When aniline adsorbed on bare α-quartz SiO2(0001), closed by siloxane bridges (molecular adsorption, coverage 0.70 nm⁻²) is calculated with rev-vdW-DF2//r2SCAN+rVV10 (remark: not checked against measurements), the energy of adsorption, negative when adsorption is favorable is -0.46 eV.